Computed values

## CaH6Zr in Fm-3m
HSE06 results
crystal density: 1.586 g/cc
average distance from each atom to its closest neighbor: 1.986 Å
cell length a: 8.316 Å
H-site bond length averaged over the 2 nearest neighbours: 2.079 Å

## Cu2LaNi3 in P6/mmm, (0001) plane strained biaxially by -1.2%
PBEsol results
DOS near E_F (about ±0.2 eV): 0.578 states/eV per atom
E_strained − E_unstrained: 3.569 meV/atom
average in-plane normal stress (+ tensile, − compressive): -3.381 GPa

## CGeSi6 in R3m, under uniaxial strain of +1.6% in the [1-100] direction
GFN1-xTB (tight binding) results
DOS near E_F (about ±0.2 eV): 0.099 states/eV per atom
E_strained − E_unstrained: 1.216 meV/atom
uniaxial normal stress (compression negative): 1.159 GPa

## Cu2O2Sr in I4_1/amd, uniaxial [110] strain of +1.6%, laterally clamped
r2SCAN results
average distance from each atom to its closest neighbor: 1.960 Å
distance from oxygen to the closest atom in its first coordination shell: 1.835 Å
maximum distance from O to its first-shell neighbors: 1.835 Å

## S4SnTi in P3m1, (0001) plane strained biaxially by -2%
r2SCAN+D3(BJ) results
calculated electronic band gap: 0.5 eV

## LuScTe2BrCl in Pmm2, +1.5% biaxial strain in the (001) plane
HSE06+D3 results
calculated electronic band gap: 1.5 eV

## N2Te3O2 in C2/c
rVV10 results
Te-site bond length averaged over the 2 nearest neighbours: 2.016 Å

## LiScNiPb in F-43m
WC results
average volume per atom: 16 Å3/atom

## CuGdGe2Mn in I-4m2
HSE06 results
DOS near E_F (about ±0.2 eV): 0.298 states/eV per atom
DOS spin polarization near E_F: -47.30 %
Hill shear modulus: 56.09 GPa
Hill Young's modulus E_H: 139.2 GPa
elastic stiffness c11: 166.1 GPa
elastic stiffness c12: 39.56 GPa

## AlAs6In6Sb in R3m, keeping the In6AlP6Sb lattice
MACE-MPA-0 (machine-learned potential) results
wavenumber of the lowest-lying optical phonon at the Brillouin zone centre (negative if imaginary): 18.85 cm^-1

## MoCrN in P4/nmm, on the lattice of NbCrN
MACE-MPA-0 (machine-learned potential) results
remark: without LO-TO splitting
maximum zone-center phonon frequency (no LO-TO splitting): 509 cm^-1

## AsGaInSb in P3m1
PBE0+SOC results
remark: doubtful: the k-mesh, or the interpolation on it, may be too coarse
calculated electronic band gap: 0.7 eV